1. Ag4Au4Se3S in Cm, #8: GW (G0W0 from r2SCAN) calculated band gap 1.3 eV
2. K2NaNbO8 in I-42m, #121: HSE06 calculated minimum vertical band gap 4.767 eV
3. CsBeAs in C2/m, #12: r2SCAN+rVV10 volume 29 A^3/atom
4. Fe2CoSn3 in Cmmm, #65: LDA formation energy per atom -0.1 eV/atom
5. AlP in P42/mnm: PBEsol lowest optical phonon frequency at Γ (imaginary shown as negative) 42.27 cm⁻¹
6. LiBeP in P4/nmm, #129, +0.75% uniaxial strain parallel to [001]: LDA direction-averaged hole mass mh (harmonic mean) 0.354 m_e
7. PbO in Pnma, #62, at 3 GPa: rev-vdW-DF2 (remark: doubtful) lowest optical phonon frequency at Γ (imaginary shown as negative) 16.99 cm⁻¹
8. PtAu3 in C2/m, #12, (001) biaxial strain, ε∥ = +2.4%, ε⊥ = 0: PBEsol Fermi velocity averaged over the Fermi surface 7.382 10⁵ m/s, ΔE vs. the undeformed cell 22.42 meV atom⁻¹, average in-plane normal stress (+ tensile, − compressive) 8.524 GPa
9. Bi2Se3 in R-3c, #167: r2SCAN lowest optical phonon frequency at Γ (imaginary shown as negative) 30.88 cm⁻¹
10. NbAu in Pmma, on the lattice of NbPt: MS-B86bl DOS within ~0.2 eV of EF 0.672 states/eV per atom
11. CsNaSe in P-6m2, #187: vdW-DF3-opt1 formation energy per atom -1.1 eV/atom
12. PtCu2 in P-3m1, #164: HSE06 calculated band gap 0.0 eV